Within DFT (PBEsol), a (11-20)-oriented rhombohedral SbBN2 surface [No. 160] (5.8 Å film) (remark: doubtful: the cells may differ in a second way, such as a distortion that only some of them made, so their differences needn't come from the stated change) is found to have a valence band maximum below the vacuum level of 4.79 eV.
A 2D slab of monoclinic Bi3SbTe6 [No. 8] (2 layers) was studied in HSE06@PBE, where its valence band maximum below the vacuum level equals 4.97 eV.
Within PBE+rVV10L, a 2D slab of hexagonal WSeTe [No. 186] (2 layers) (remark: doubtful) is found to have a valence band maximum below the vacuum level of 5.34 eV.
Within rev-vdW-DF2, a 2D slab of 2H-MoTe2 (3 layers) is found to have a valence band maximum below the vacuum level of 4.99 eV. In experiments on MoTe2 (P63/mmc), the ionisation energy is 4.9 eV ((0001) face, photoemission).
Within HSE06@PBE, the (010) surface of MgZn3O4 [Cm] (8.1 Å film) is found to have a valence band maximum below the vacuum level of 7.33 eV.
a (001)-oriented monoclinic InAlO3 surface [No. 12] (11.7 Å film) was studied in DFT (PBE), where its valence band maximum below the vacuum level equals 6.33 eV.
A 2D slab of trigonal ordered SnSe0.5S1.5 [No. 164] (1 layer) was studied in DFT (LDA), where its valence band maximum below the vacuum level equals 6.63 eV.
Within DFT (LDA), a (001) slab of villiaumite (NaF) (9.0 Å film) is found to have a valence band maximum below the vacuum level of 7.18 eV.